Simulation summary

When Ba substituting for Ga (Ba(Ga)) in ordered Ga0.875Al0.125As [F-43m] (ordered alloy, 24g, 4 As first neighbours averaging 2.46 Å, elemental-reservoir limit with zero chemical potential offsets) is calculated with rev-vdW-DF2 with HSE06 band edges (remark: not converged with the cell's size; not checked against measurements), the formation energy with Fermi level in mid gap is 1.29 eV and the most stable charge with Fermi level in mid gap is -1 e.
When an In atom (neighbours O at 2.08, 2.08, 2.09 and 2.41 Å; H at 1.71 Å; nearest metal Zn at 2.84 Å; 1.71 Å from the defect) at an O vacancy with one H 3.3 Å away (charge -1; as H on metal; the missing O was bonded to 2 In and 2 Zn; the metals nearest to the vacant site are In at 1.6 Å, Zn at 1.8 Å, Zn at 2.0 Å, Zn at 2.3 Å and Zn at 3.6 Å) in amorphous 5:1:6 indium-gallium-zinc oxide is calculated with r2SCAN meta-GGA (remark: not checked against measurements; a learned potential made the glass; it may ionize in a larger cell; metals trap two of the electrons, and in HSE06 such forms are almost never as stable as charge +1; without the cell's charged background, about 0.2 eV higher per unit of positive charge; with the core hole its sign may differ), the initial-state In 1s binding-energy shift (relative to its element's mean in the defect-free film) is -0.34 eV and the initial-state In 1s binding-energy shift (relative to the same atom without the defect) is -0.04 eV.